Calculated properties

r2SCAN meta-GGA run on NbMoGe₄ (P4/mmm, No. 123) finished: c-axis resistivity–mean free path product = 59.76 10⁻¹⁶ Ω m²